According to HSE06, chalcopyrite ZnSnAs2 (space group I-42d) (-0.75% biaxial strain in the (001) plane) has a relative change in the (001) interplanar spacing of 0.739 %.